Computed values

compound, space group, case, measured, method, remark, result
calcite-type barium carbonate, -, -, -, r2SCAN meta-GGA, -, total magnetic moment per atom 0.00 Bohr magnetons per atom
Sr4CaO5, I4/m, (310) surface, -, r2SCAN meta-GGA, -, γ_surf 0.64 J m⁻²
Au4 Cs2 Mg1, Pnma, -, -, r2SCAN meta-GGA, -, cell volume per atom 32.6 Å³/atom
Fe1 Ir3 Mn5, Cmcm, (010) face, -, r2SCAN meta-GGA, -, work function φ 4.42 eV
GaSe, P-6m2, -, "GaSe (hexagonal, layered): density = 5.03 g/cm³", r²SCAN+rVV10, -, mass density 5.03 g cm⁻³; cohesive energy per atom 3.54 eV per atom
Br2 Fe10 H2 O15, C2, -, -, r²SCAN+U+rVV10, -, bulk elastic modulus 41 GPa
tetragonal MnFeAs, -, -, "ordered moment = 3.6 μB (tetragonal, for Mn, 290 K)", r2SCAN meta-GGA, the magnetic order is undecided, largest atomic magnetic moment 3.85 μ_B; magnetization 0.74 T; unsigned degree of spin polarisation at E_F 54 %; energy gain of the FM state over the most stable alternative spin configuration -117 meV per magnetic atom
N1 O1 P1 Zr2, Pbca, -, -, r²SCAN+rVV10, -, calculated lowest direct bandgap 0.50 eV
Fe1 O4 Re1, P2_12_12, -, -, r²SCAN+U, -, mass density 7.96 g cm⁻³; electronic DOS g(E_F) 0.066 per eV per atom
Bi4As2Te3, P-3m1, -, -, r²SCAN+D4, -, cell volume per atom 31.8 Å³/atom
ordered CaGe0.5Si0.5O3, P2_1/c, -, -, r2SCAN meta-GGA, -, ΔE_f -2.76 eV per atom
Li3ScP2, P-3m1, -, -, r2SCAN meta-GGA, -, calculated band gap E_g 0.13 eV